According to HSE06-D3(BJ)//r²SCAN+rVV10 with a ωB97M-V cluster correction, the reaction Si-H* + Ir(acac)3 → Si-Ir(acac)2* + Hacac (ligand exchange on a hydrogen-ended surface) on H-covered Si(100)-(2×1) at 1 ML (one H per dimer atom) (slab model with a 1.18 nm² lateral cell) (remark: not checked against measurements; crowded by its periodic images) has an activation barrier (from the adsorbed state) of 1.83 eV, a reverse barrier (from the adsorbed products) of 1.43 eV and an overall barrier (largest rise from any state to a later one, desorption included) of 1.83 eV. At the rev-vdW-DF2//r²SCAN+rVV10 level, the etch step (*O)2SiF2 + HBr(g) → (*O)SiBrF2 + *OH (HBr breaking the Si-O back bond) on α-quartz SiO2(0001) with a silanol number of 9.7 OH/nm² (all geminal) (simulation box with 1.44 nm² in-plane area) (remark: r2SCAN+rVV10 missed its lab check on barriers) shows an activation barrier (from the adsorbed state) of 1.73 eV, a transition-state energy (relative to the separated reactants) of 1.24 eV and a reverse barrier of 0.56 eV.